Q: What does r2SCAN+rVV10 give for the reaction Ru(tmm)(CO)3 → Ru(tmm)(CO)2* + CO (Ru(tmm)(CO)3 = tricarbonyl(trimethylenemethane)ruthenium) at a full inhibitor layer of 1,2,4-triazole (bound by triazole + OH* → C2H2N3* + H2O; 3.4 per nm²), less one molecule per cell, on amorphous SiO2 with 4.1 OH per nm² (1.45 nm² cell) (remark: one patch of a glass that a learned potential made; the slab has a lower form)?
A: The transition-state Bader charge of the reacting O atom is -1.67 e, the transition-state Bader charge of the reacting Ru atom is 0.84 e and the transition-state Bader charge of the reacting C atom is 1.15 e.